Simulation summary

| Formula | Symmetry | lab value | Theory | ω_LO,max [cm^-1] |
|---|---|---|---|---|
| CuIrS4Sn | Imma, orthorhombic | - | DFT (r2SCAN) | 389 |
| AsKMg | P4/nmm, tetragonal | - | r²SCAN and r²SCAN+rVV10 | 309 |
| IrMg3O6 | R-3, rhombohedral | - | r²SCAN and HSE06 | 786 |
| MgSe4Zn3 | I-42m, tetragonal | - | DFT (r2SCAN) | 315 |
| SrCl2·2H2O | C2/c, monoclinic | - | r²SCAN and r²SCAN+rVV10 | 3602 |
| hexagonal CdTe | - | CdTe (zinc-blende, F-43m): zone-centre LO phonon 173 cm⁻¹ (80 K, Raman scattering) | r²SCAN and r²SCAN+rVV10 | 167 |
| CuF4Ni | P21/c, monoclinic | - | r²SCAN+U and HSE06 | 607 |
| O19Sb6Sr4 | I23, cubic | - | DFT (r2SCAN) | 777 |
| F12In2Li3Na3 | Ia-3d, cubic | - | DFT (r2SCAN) | 597 |
| Gd2HfO5 | Pnma, orthorhombic | - | r²SCAN and HSE06 | 772 |
| Na2UTe2O10 | C2/m | - | DFT (r2SCAN) | 896 |
| FeRuTe4 | P2/m, monoclinic | - | DFT (r2SCAN) | 293 |
| MnO8P2Sn | P21/m, monoclinic | - | r²SCAN+U and HSE06 | 1285 |
| BiO9P3 | P21/c, monoclinic | - | DFT (r2SCAN) | 1322 |
| TlPrTe2 | R-3m | - | r²SCAN and r²SCAN+rVV10 | 160 |
| CsIMoO6 | Pna21, orthorhombic | - | DFT (r2SCAN) | 969 |